Computed values

With r2SCAN+SOC, we obtain for the (100) surface of La4GeSb (space group P21/m) (12.2 Å film) an E_surf of 1.03 J m-2. With HSE06, we obtain for Ge₂Lu₂O₇ (110) (space group C2/m) (16.1 Å film) a calculated VBM–CBM gap of 5.31 eV.